Simulation summary

With PBEsol molecular dynamics, we obtain for one impact of a neutral 25 eV H atom on adsorbate-free monoclinic HfO$_2$(-111) (incident along the normal, aimed at a point 0.1 Å from the highest Hf atom, on a line that passes 1.69 Å from O at the top and 0.10 Å from Hf 0.9 Å below the top, slab at 0 K) (remark: not checked against measurements; one trajectory, not a mean) a max. H depth relative to the highest host atom (positive below, negative above) of 0.07 Å and a greatest recoil energy of any of the slab's atoms of 0.55 eV. Calculations on one impact of a neutral 5 eV H atom on amorphous SiO2 with 1.4 free OH per nm² (incident along the normal, aimed at a point 0.1 Å from the highest Si atom, on a line that passes 1.28 Å from O at the top and 1.96 Å from H 0.1 Å above the top, slab at 0 K) with r2SCAN molecular dynamics (remark: one trajectory, not a mean; a learned potential made the glass) yield a max. H depth relative to the highest host atom (positive below, negative above) of -0.14 Å, a r$_{min}$(projectile–H) over the trajectory of 2.03 Å, a r$_{min}$(projectile–O) over the trajectory of 1.41 Å, a r$_{min}$(projectile–Si) over the trajectory of 1.13 Å, a maximum O recoil energy in the slab of 0.21 eV and a maximum Si recoil energy in the slab of 0.22 eV.